Simulation summary

| Crystal | Symmetry | System | Method | Remark | Result | measured |
|---|---|---|---|---|---|---|
| KCrF3 | C2/m | -2.4% biaxial strain in the (001) plane, other dimensions held | PET-OMat-S (machine-learned potential) | - | energy difference ΔE with respect to the unstrained lattice 7.695 meV/atom; average in-plane stress (σ$_{xx}$ + σ$_{yy}$)/2 (tensile > 0) -3.564 GPa | - |
| PbSrTa$_{2}$O$_{6}$ | P4/mmm, tetragonal | - | PBEsol | - | enthalpy of formation -2.53 eV atom⁻¹ | - |
| antiperovskite Co$_{3}$SnC | Pm$\bar{3}$m, cubic | +2.4% biaxial strain in the (001) plane | PBE | - | calculated energy band gap 0.00 eV | - |
| ordered Hg$_{0.5}$Zn$_{0.5}$S | R3m, rhombohedral | at 2 GPa | LDA | - | average volume per atom 20.9 A^3/atom | - |
| AuSe$_{2}$NbO$_{7}$ | Cmcm, orthorhombic | - | LDA+U | - | calculated energy band gap 0.37 eV | - |
| Ni$_{4}$Mg$_{3}$Si$_{3}$ | Pm, monoclinic | - | LDA | - | average volume per atom 13.7 A^3/atom | - |
| FeCo$_{2}$Pt$_{2}$ | I4/mmm, tetragonal | - | WC | - | calculated energy band gap 0.00 eV | - |
| InGaAlAs$_{3}$ | Cm, monoclinic | -0.5% uniaxial strain along [001] | SevenNet-l3i5 (machine-learned potential) | - | average volume per atom 25.6 A^3/atom | - |
| InAl$_{5}$P$_{6}$ | Cm, monoclinic | - | PBE | - | mass per unit volume 2.780 g/cm³; average nearest-neighbor distance ⟨d$_{NN}$⟩ 2.393 Å; a-axis lattice constant 14.61 Å; b-axis length 3.934 Å; unit cell dimension c 9.402 Å; cell angle beta (conventional cell) 105.7 ° | - |
| NaLaCu10 | P6/mmm | on the lattice of NaLaPd10 | PBE | - | electronic density of states near the Fermi level (within about 0.4 eV) 0.434 states/eV per atom | - |
| GeSiC2 | P-4m2 | -0.75% biaxial strain in the (001) plane | LDA | - | directionally averaged hole effective mass (harmonic mean) 0.426 m0; energy difference ΔE with respect to the unstrained lattice 1.681 meV/atom; average in-plane stress (σ$_{xx}$ + σ$_{yy}$)/2 (tensile > 0) -3.104 GPa | - |
| beta-GeTe | - | - | PBEsol | - | a-axis lattice constant 5.894 Å; mass per unit volume 6.496 g/cm³; average nearest-neighbor distance ⟨d$_{NN}$⟩ 2.947 Å | a = 6.009 Å (NaCl type, high-temperature cubic phase, above about 720 K), density = 6.16 g/cm³ (cubic, 298 K) |
| BaMn$_{3}$Co$_{4}$O$_{12}$ | Im$\bar{3}$, cubic | - | PBE+U | - | magnetization M 0.95 Bohr magnetons per atom | - |
| MgCdIn$_{4}$Se$_{8}$ | F$\bar{4}$3m, cubic | - | PET-OMAD-S (machine-learned potential) | - | modulus of rigidity (Hill average) 10.82 GPa; VRH Young's modulus 30.51 GPa; elastic constant C$_{11}$ 67.69 GPa; elastic constant C$_{12}$ 50.77 GPa; elastic constant C$_{44}$ 12.76 GPa; Poisson's ratio (Hill) 0.410 | - |
| Bi$_{3}$SbS$_{6}$ | - | freestanding sheet | HSE06@PBE | doubtful | ionization potential (IP) 6.48 eV | - |
| Bi$_{2}$MnFeO$_{6}$ | P4/mmm, tetragonal | at 8 GPa | PW91 | - | magnetization M 0.65 Bohr magnetons per atom | - |
| VFe$_{2}$Ni | R$\bar{3}$m, rhombohedral | - | PBE | - | a-axis lattice constant 5.030 Å; unit cell dimension c 18.83 Å | - |
| C14 HfAl$_{2}$ | P6$_{3}$/mmc, hexagonal | +3% biaxial strain in the (0001) plane | PBEsol | - | calculated energy band gap 0.00 eV | - |
| Ga$_{4}$PAsSb$_{2}$ | Cm, monoclinic | -1.6% biaxial strain in the (001) plane | optB88-vdW | - | energy difference ΔE with respect to the unstrained lattice 4.510 meV/atom; average in-plane stress (σ$_{xx}$ + σ$_{yy}$)/2 (tensile > 0) -1.743 GPa | - |
| LuLaTe$_{6}$ | - | freestanding sheet, -2.4% biaxial strain in its plane | PET-OMAD-S (machine-learned potential) | - | energy difference ΔE with respect to the unstrained lattice 15.78 meV/atom; average in-plane stress σ$_{2D}$ (+ tensile, − compressive) -4.827 N/m | - |
| ordered Cd$_{0.5}$Hg$_{0.5}$Se | Pmn2$_{1}$, orthorhombic | - | WC | - | calculated energy band gap 0.00 eV | - |
| HfPtS4 | P2/m | +1.5% uniaxial strain along [100] | optB88-vdW | - | calculated energy band gap 0.74 eV | - |
| Hf$_{3}$VS$_{8}$ | - | freestanding sheet | PBEsol | - | average nearest-neighbor distance ⟨d$_{NN}$⟩ 2.444 Å; vertical height h between the lowest and highest atoms 2.975 Å; a-axis lattice constant 7.003 Å; average distance from the Hf site to its 6 nearest neighbors 2.514 Å | - |
| RbBi2 | Fd-3m | - | LDA | doubtful | electronic density of states near the Fermi level (within about 0.2 eV) 0.646 states/eV per atom | - |